Simulation summary

We ran rev-vdW-DF2 on the band of the rock of SiH3 bonded to C (the higher in wavenumber of 2 such; 2 modes per cell) at the reacting site after the step SiH4(g) → SiH3* + H* (at the two atoms of one dimer (bare Si and bare C)) on silicon (001) (clean, 2x1 reconstruction) (cell covering 2.4 square nanometres) (remark: the product may have lower forms) and found that its intensity-weighted mean harmonic frequency is 686 cm⁻¹. We ran ωB97X-D3(BJ) on gaseous CrI3⁺ (quintet, rearranged, cation of: chromium triiodide) and found that its harmonic vibrational wavenumber (mode 1 of 6, in increasing order) is 26 cm⁻¹, its harmonic vibrational wavenumber (mode 2 of 6, in increasing order) is 48 cm⁻¹, its harmonic vibrational wavenumber (mode 3 of 6, in increasing order) is 103 cm⁻¹, its harmonic vibrational wavenumber (mode 4 of 6, in increasing order) is 183 cm⁻¹, its harmonic vibrational wavenumber (mode 5 of 6, in increasing order) is 244 cm⁻¹ and its harmonic vibrational wavenumber (mode 6 of 6, in increasing order) is 335 cm⁻¹.